* Li6OsN4 (space group P42/nmc): DFT (r2SCAN) magnetic moment per atom 0.00 μB per atom
* FeSc2 (space group I4/mmm), compare: elements: DFT (PBEsol) PBEsol band gap 0.00 eV
* GeOs (space group P2_13): DFT (r2SCAN) magnetic moment per atom 0.00 μB per atom
* stannite Cu2GeMnTe4 (111) surface: DFT (r2SCAN) (remark: may be polar) γ_surf 0.41 J m-2
* LiRbS (space group P4/nmm): AFQMC on cohesion (against r2SCAN+rVV10) cohesive energy correction ΔE_coh from AFQMC -0.01 eV per atom
* Nd3Ni2Sn7 (space group Cmmm): DFT (r2SCAN) modulus of elasticity in shear 42 GPa, Young's modulus 106 GPa
* Hf2N3Ti (space group P6_3mc): DFT (r2SCAN) volume 10.9 Å3/atom
* LuNiO3 (space group P21/c): hybrid DFT (HSE06) maximum on-site magnetic moment 1.62 Bohr magnetons, saturation magnetization 0.23 T, energy change from FM to the most stable non-FM ordering 4 meV per magnetic atom; vs experimental value: ordered moment = 1.4 μB (monoclinic P21/n, for Ni, larger-moment Ni site, charge-ordered)
* AlBaN7O2Si5 (space group P1): hybrid DFT (HSE06) calculated band gap 5.27 eV
* Sc3Ni4Ge4 (space group Immm): DFT (r2SCAN) magnetic moment per atom 0.00 μB per atom
* Ti2NbTl (space group P4/mmm), temperature: 300: DFT (r2SCAN) (remark: without scattering by electrons; metallic, and in good metals electrons carry most of the heat; the lattice part leaves out scattering by electrons, so may be too high) max. principal κ_L (300 K, BTE, r2SCAN) 9.47 W/(m K), isotope-pure κ_ph at T = 300 K, averaged over directions (BTE, r2SCAN) 8.07 W/(m K), r2SCAN phonon thermal conductivity in the a direction at 300 K from Boltzmann transport theory 9.47 W/(m K), phonon thermal conductivity along b at 300 K from r²SCAN Boltzmann transport calculations 9.47 W/(m K), c-axis κ_lat at 300 K from first-principles Boltzmann transport (r²SCAN) 4.82 W/(m K)
* O4VW (space group Pbcn): hybrid DFT (HSE06) maximum on-site magnetic moment 1.99 Bohr magnetons, saturation magnetization 0.00 T, energy change from FM to the most stable non-FM ordering -117 meV per magnetic atom